r²SCAN+D4 gives S4V2Zr (C2/m, no. 12) an average potential for lithium uptake down to 0.05 V of 0.93 V, a capacity for lithium uptake on discharge to 0.05 V of 667 mAh/g and a volume change on Li uptake down to 0.05 V of 79 %. r²SCAN+rVV10 predicts that Ni2O5Sr (P-1, no. 2) (treated as non-magnetic) has a volume per atom of 12 Å³ per atom.